Calculated properties

trigonal Mo$_3$Si$_5$C$_8$ (space group P3m1, #156) (+1.5% (0001) biaxial strain, out-of-plane dimension fixed) was studied in r²SCAN, where its density of states within about 0.4 eV of the Fermi level equals 0.391 states/eV per atom, its energy relative to the unstrained cell equals 7.985 meV/atom and its mean in-plane stress, positive in tension equals 7.577 GPa.
monoclinic ordered W$_{0.5}$Mo$_{0.5}$GeSi (space group Cm, #8) (+2% equibiaxial strain in (001)) was studied in r²SCAN, where its density of states within about 0.4 eV of the Fermi level equals 0.160 states/eV per atom, its energy relative to the unstrained cell equals 17.28 meV/atom and its mean in-plane stress, positive in tension equals 9.323 GPa.